platinum(II) sulfate [No. 82]
functional: MACE-MPA-0 (machine-learned potential)
energy of formation: -0.93 eV per atom

Al7N3Sb4 [No. 146]
functional: r2SCAN
energy of formation: -0.44 eV per atom

normal spinel magnesium orthostannate [No. 227]
functional: r2SCAN
energy of formation: -2.52 eV per atom

WPt2 [No. 63]
functional: r2SCAN-L
remark: doubtful: it includes the strain energy of another functional's geometry
energy of formation: -0.28 eV per atom

NSe2O [P-1]
functional: r2SCAN+D3(BJ)
energy of formation: 0.24 eV per atom

Li2BaSe2 [No. 139]
functional: PBEsol+D3
energy of formation: -1.69 eV per atom

Ni9Ga2Ge [No. 164]
functional: r2SCAN
energy of formation: -0.27 eV per atom

SrPtH4 [Immm]
functional: SevenNet-0 (machine-learned potential)
energy of formation: -0.54 eV per atom

GaAl4As4Sb [No. 44]
functional: PBEsol
energy of formation: -0.32 eV per atom

RbAg3Se2 [No. 164]
functional: r2SCAN+D3(BJ)
remark: doubtful: it includes the strain energy of another functional's geometry
energy of formation: -0.44 eV per atom

V3Zn6Al2Ga [No. 12]
functional: PET-OMat-S (machine-learned potential)
energy of formation: -0.14 eV per atom

NaMg2AlS4 [No. 121]
functional: MACE-MPA-0 (machine-learned potential)
energy of formation: -1.31 eV per atom